Computed values

When InGa2Te3 (C2/m) is calculated with r2SCANh, the volume is 33.9 Å³/atom. When NaGdCu6O8 (Pm-3) is calculated with Boltzmann equation in r2SCAN+U (remark: without scattering by spins), the ratio of the best direction's lattice thermal conductivity to the worst's at 300 K by the Boltzmann equation in r2SCAN+U is 1.00, the lattice thermal conductivity in its worst direction at 300 K by the Boltzmann equation in r2SCAN+U is 12.44 W/(m K) and the mean lattice thermal conductivity at 300 K by the Boltzmann equation in r2SCAN+U is 12.44 W/(m K). We ran isotropic Eliashberg theory in PBEsol on Sn4As3 (R-3m) and found that its superconducting temperature by isotropic Eliashberg theory is 0.4 K. Experiment gives it a superconducting temperature of 1.2 K (laitakarite type). We ran isotropic Eliashberg theory in r2SCAN on Zr8O3N2 (C2/m) and found that its superconducting temperature by isotropic Eliashberg theory is 0.0 K. We ran r2SCAN+rVV10 on CdPb2Sb2 (R-3m) and found that its net magnetic moment is 0.00 μB/atom. We ran r2SCAN on diamond cubic Si (Fd-3m) and found that its lattice thermal conductivity along a at 300 K by the Boltzmann equation in r2SCAN is 159.71 W/(m K), its lattice thermal conductivity along b at 300 K by the Boltzmann equation in r2SCAN is 159.71 W/(m K), its lattice thermal conductivity along c at 300 K by the Boltzmann equation in r2SCAN is 159.71 W/(m K), its free path beyond which half of the heat is carried at 300 K by the Boltzmann equation in r2SCAN is 445.9 nm, its mean lattice thermal conductivity with one isotope of each element at 300 K by the Boltzmann equation in r2SCAN is 169.54 W/(m K) and its share of the heat-carrying phonons' scattering that is by four-phonon collisions at 300 K by the Boltzmann equation in r2SCAN is 7.0 %. As measured, it has a thermal conductivity of 1.5 W/(cm K) (diamond) and a thermal conductivity of 150 W/(m K) (bulk). We ran PBEsol on Ti2Rh6H (Fm-3m) and found that its phonon-limited resistivity at 300 K is 9.4 μΩ cm. We ran r2SCAN on aluminium and found that its shear modulus is 43 GPa and its Young's modulus is 113 GPa. In the lab, it shows a shear modulus of 27 GPa (291 K) and a Young's modulus of 70 GPa (bulk).